First-principles data

B on Se's site in free-standing monolayer 2H-MoSe2
functional: rev-vdW-DF2
remark: such values missed their lab check
transition level above valence band (+1/0): -0.19 eV
transition level below conduction band (+1/0): 1.68 eV
transition level relative to the vacuum level (+1/0): -5.72 eV
transition level above valence band (0/-1): 0.57 eV
transition level below conduction band (0/-1): 0.92 eV
transition level relative to the vacuum level (0/-1): -4.96 eV

gaseous BH(AsH3), name: (arsine)hydridoboron
functional: binary-encounter-Bethe (BEB) theory on Hartree-Fock orbitals with an ωB97M-V threshold
remark: not checked against measurements; a ground state's spin is unsure; a species has a lower, rearranged form
total electron-impact ionization cross section at 50 eV: 7.93 Å²
total electron-impact ionization cross section at 70 eV: 7.88 Å²
total electron-impact ionization cross section at 100 eV: 7.26 Å²
total electron-impact ionization cross section at 200 eV: 5.32 Å²
total electron-impact ionization cross section at 500 eV: 2.94 Å²
total electron-impact ionization cross section at 1000 eV: 1.74 Å²

the reaction BHBr* → BBr* + H* on Mo(321)
functional: RPBE//rev-vdW-DF2
remark: not checked against measurements
reaction energy (each species adsorbed separately): -0.82 eV

bare a-InGaZnO₄, surface Zn atom (bonded to 3 O, and to N of the adsorbate; 1.5 Å below the adsorbate-free surface's top heavy atom) beside intact adsorbed Ti(NMe2)4, coverage 0.86 per nm²
functional: PBEsol ΔSCF on r2SCAN+rVV10 geometries
remark: its lab check passed, but had no case like this; one small patch, and a learned potential made the glass; its calibration, in a metal, may not carry over; at best metastable, as a reacted form is lower
core-level Zn 2p3/2 binding energy (from the vacuum level of the adsorbate-free surface, calibrated to one measured line): 1026.92 eV

reaction Ir(C2H4)2Cp(g) + 1/4 CH3OH(g) → Ir(s) + CpH(g) + 2 C2H4(g) + 1/4 CO(g)
functional: rev-vdW-DF2
remark: this method missed its lab check, putting depositions too far uphill
electronic reaction energy: 0.31 eV
reaction free energy with each gas at 1 bar (200 °C): -1.35 eV
reaction free energy with each gas at 1 bar (300 °C): -1.67 eV
reaction free energy with each gas at 1 bar (400 °C): -1.98 eV

amorphous SiO2 with 4.1 OH per nm², reaction O-H* + Ru(EtCp)(dmpd) → O-Ru(EtCp)* + Hdmpd (Ru(EtCp)(dmpd) = (2,4-dimethylpentadienyl)(ethylcyclopentadienyl)ruthenium), 1.45 nm² cell, gas at 10 Pa
functional: transition-state theory on r2SCAN+rVV10
remark: this method missed its lab check on sticking probabilities; an approximate top, which may be no true saddle; one patch of a glass that a learned potential made; the product can fall back, so it assumes a further step that takes 1 s; the slab has a lower form
log10 of the net rate per site in s⁻¹, ignoring competing reactions (150 °C): -3.7
log10 of the net rate per site in s⁻¹, ignoring competing reactions (250 °C): -3.0
log10 of the net rate per site in s⁻¹, ignoring competing reactions (350 °C): -1.7
log10 of the net rate per site in s⁻¹, ignoring competing reactions (450 °C): -0.8

dissociation step Mo(NH₂)(CO)₃(ad) → Mo(CO)₃(ad) + NH₂(ad) on β-Mo₂N(001) with mixed Mo/N termination
functional: RPBE//rev-vdW-DF2
activation barrier from the adsorbed reactant: 0.61 eV

monoclinic hafnium oxide, carbon–tantalum defect pair (CO–TaHf), charge -2, at a 4-fold site of O, C1 symmetry, local vibrational mode: the only one
functional: PBEsol at r2SCAN's lattice
remark: its lab check passed, but had no case like this; may lie within the host's longitudinal optical band
harmonic wavenumber: 821 cm-1

bare Cu(111) following oxygen adsorption, 1.5 × 10¹⁴ cm⁻² O added, reaction H2O(g) → O(surface) + H2(g), 0.66 nm² cell
functional: rev-vdW-DF2//r2SCAN+rVV10
remark: r2SCAN+rVV10 missed its lab check
mean reaction energy (from zero up to this coverage): 0.78 eV

Cu substituting for Al at the Σ3 (111)[1-10] symmetric tilt grain boundary in CsCl-type IrAl, one solute atom per 0.62 nm²
functional: DFT-r2SCAN
remark: not checked against measurements; the fracture surfaces are metastable
Rice-Wang change in the work of separation per solute atom (negative if embrittling) (solute left where the cleavage finds it): 0.34 eV
change in the work of separation per area (solute left where the cleavage finds it): 0.09 J/m²
free-surface segregation energy from a substitutional site in bulk IrAl (negative if bound) (solute left where the cleavage finds it): 1.10 eV

the reaction Rh(EtCp)(chd)(g) + 13 (CH3)2NNH2(g) → Rh(s) + 13 CH3NCH2(g) + 13 HCN(g) + 43/2 H2(g), chd: 1,3-cyclohexadiene
functional: CCSD(T) with measured sublimation enthalpies
reaction enthalpy at 298 K: 15.50 eV

sapphire (alumina), interstitial carbon (Cᵢ), net spin 1 μB at charge +1 and 0 μB at charge 0, in a metastable form at charge 0
functional: HISS
remark: one charge is never the lowest (negative U); this method missed its lab check
transition level above valence band (+1/0): 4.95 eV
transition level below conduction band (+1/0): 4.49 eV

bare Ru(0001), reaction Hf(NMe2)4 → C8H23HfN4* + H* (by C-H scission; Hf(NMe2)4 = tetrakis(dimethylamido)hafnium) at a full inhibitor layer of butanoic acid (bound by nPrCOOH → C4H7O2* + ½ H2; 6.3 per nm²), less one molecule per cell,, 1.57 nm² cell
functional: rev-vdW-DF2//r2SCAN+rVV10
remark: not checked against measurements; a product has no bond to the surface, and might desorb
reaction energy (from the separated reactants to the adsorbed products): 0.89 eV

Al (Fm-3m), Ir on Al's site at the intrinsic stacking fault on (111)
functional: PBEsol on rescaled r2SCAN geometries (VASP)
remark: not checked against measurements; a relaxation didn't converge; the reference site may not be converged
segregation energy (on the site nearest the fault plane, negative if bound): 0.097 eV
segregation energy (on the lowest site near the fault, negative if bound): -0.084 eV

gas-phase reaction AlMe(NMe2)2 → AlMe(NMe2) + NMe2
functional: a collision-limit estimate on ωB97M(2)//PBE0-D3(BJ)
remark: not checked against measurements
log10 of an upper bound on the high-pressure rate constant in s⁻¹ (200 °C): -23.1
log10 of an upper bound on the high-pressure rate constant in s⁻¹ (300 °C): -15.7
log10 of an upper bound on the high-pressure rate constant in s⁻¹ (400 °C): -10.5

gaseous InH2(OH2), name: aquadihydridoindium
functional: binary-encounter-Bethe (BEB) theory on Hartree-Fock orbitals with an ωB97M-V threshold
remark: not checked against measurements
total electron-impact ionization cross section at 50 eV: 7.34 Å²
total electron-impact ionization cross section at 70 eV: 7.64 Å²
total electron-impact ionization cross section at 100 eV: 7.40 Å²
total electron-impact ionization cross section at 200 eV: 6.02 Å²
total electron-impact ionization cross section at 500 eV: 3.70 Å²
total electron-impact ionization cross section at 1000 eV: 2.30 Å²

bare TiN(100), full inhibitor layer of N,N-dimethylaniline (bound by PhNMe2 → C8H10N* + ½ H2), 1.78 nm² cell, 2.2 molecules per nm²
functional: rev-vdW-DF2//r2SCAN+rVV10
remark: r2SCAN+rVV10 missed its lab check on layers' densities and losses; its electronic state is in doubt
mean reaction energy per molecule: -0.57 eV
reaction energy of putting back the most weakly held molecule: -0.80 eV

elementary step SiH₃I* → SiH₃* + I* over the silicon-terminated (021) facet of C49-phase TiSi₂ (axis convention a < c < b)
functional: r2SCAN+rVV10//rev-vdW-DF2
remark: the same calculation in rev-vdW-DF2 missed its lab check; it probably has a faster way to split; the saddle is mainly another motion than the bond's breaking; further bonds break past the saddle
activation barrier from the adsorbed reactant: 0.00 eV
energy of the transition state relative to the gas-phase reactant: -0.37 eV

the reaction AlHI2* → AlI2* + H* on Al/Co-terminated CoAl(110)
functional: rev-vdW-DF2
remark: this method missed its lab check; only an estimate, as no saddle converged
energy of the transition state relative to the gas-phase reactant: -3.08 eV

hydrogen-passivated Si(100)-2×1 surface with a single H on every dimer atom, surface Si atom (bonded to 2 H and 2 Si; 0.1 Å above the adsorbate-free surface's top heavy atom) beside reacted SF6 (split into F4S (with no bond to the surface) and 2 × F (on Si)), coverage 0.85 per nm²
functional: PBEsol ΔSCF on r2SCAN+rVV10 geometries
remark: its lab check passed, but had no case like this; other products may be lower
core-level Si 2p3/2 binding energy (from the vacuum level of the adsorbate-free surface, calibrated to one measured line): 104.23 eV
core-level Si 2p3/2 binding-energy shift (relative to the substrate's own line): 0.24 eV

Si–O hydrolysis of SiGe oxide by liquid water (cluster model: SiF₃-OGe(OH)₃), 3 further explicit waters, in pure water, associative path
functional: r2SCAN-D4/SMD//B3LYP-D4
remark: this method missed its lab check
Gibbs energy barrier at 25 °C (largest rise from the reactants or any minimum reached first): 27.9 kJ/mol
log10 of the Eyring rate per bond in s⁻¹ (25 °C, in pure water): 7.9

copper dialuminide (No. 140), (211) slab, outer planes as cut: Al/Cu/Cu/Al at depths of 0.0/0.2/1.4/1.6 Å, axes: 6.0 × 6.0 × 4.9 Å
functional: RPBE//rev-vdW-DF2
remark: not checked against measurements; the surface reconstructs far from this termination
work function: 4.3 eV

He–Lu pair (neutral atoms, isolated), lowest electronic state found
functional: scalar-relativistic r2SCAN
highest occupied orbital energy (0.35 Å apart): -4.35 eV
highest occupied orbital energy (0.4 Å apart): -4.27 eV
highest occupied orbital energy (0.45 Å apart): -4.13 eV
highest occupied orbital energy (0.5 Å apart): -4.18 eV
highest occupied orbital energy (0.6 Å apart): -3.93 eV
highest occupied orbital energy (0.7 Å apart): -3.71 eV

diamond(111), with one H on each top C atom, band of the symmetric Hf-Cl stretch of Cl bonded to Hf (one mode per cell) at the reacting site after the step C-H* + HfCl4 → C-HfCl3* + HCl, 0.9 nm² cell
functional: r2SCAN+rVV10
remark: not checked against measurements; the product may have lower forms; less sure, as it couples to atoms that were held
infrared intensity (per cell, field normal to the surface): 18 km/mol